1. Sc8Ni5Si7 (space group Amm2): DFT (PBE) volumetric mass density 4.35 g cm⁻³, decomposition energy (negative if stable) 25 meV per atom, E<sub>coh</sub> per atom 5.27 eV atom⁻¹, N(E<sub>F</sub>) 0.49 per eV per atom
2. LiCrO2 (space group P63mc): r2SCAN+rVV10 volumetric mass density 4.35 g cm⁻³, decomposition energy (negative if stable) 35 meV per atom, E<sub>coh</sub> per atom 5.20 eV atom⁻¹
3. KPt4As2 (space group Amm2): r2SCAN meta-GGA volumetric mass density 10.26 g cm⁻³, decomposition energy (negative if stable) 54 meV per atom, E<sub>coh</sub> per atom 4.58 eV atom⁻¹, N(E<sub>F</sub>) 0.33 per eV per atom
4. Li2BaGeSe4 (space group I-42m): DFT (PBE) volumetric mass density 4.26 g cm⁻³, decomposition energy (negative if stable) -33 meV per atom, E<sub>coh</sub> per atom 3.58 eV atom⁻¹; vs lab value: density = 4.431 g/cm³ (tetragonal, calculated from X-ray cell)